Formula & Symmetry & System & Method & Shear modulus of elasticity [GPa] & Elastic modulus [GPa] \\
\hline
CaVO2 & R-3m & - & r2SCAN+U+rVV10 & 100 & 246 \\
Ti5Te4 & I4/m & no spin & r2SCAN+rVV10 & 37.3 & 96 \\
Sc2TeO6 & P321 & - & r2SCAN & 73 & 191 \\
Co2ZnSi & P4/mmm & - & r2SCAN & 99 & 255 \\